Simulation summary

Task: estimate the r2SCAN+rVV10 result for magnesium and tantalum co-doped ZrO2, monoclinic P21/c polymorph, 3.12% and 6.25% of cation sites respectively (stress-free, one quasi-random Zr29Ta2MgO64 cell).
Answer: effective number of nearest neighbors of Ta 6.7, average length of bonds to Ta 2.047 Å, effective number of nearest neighbors of Zr 6.7, average length of bonds to Zr 2.139 Å, effective number of nearest neighbors of Mg 6.3 and average length of bonds to Mg 2.164 Å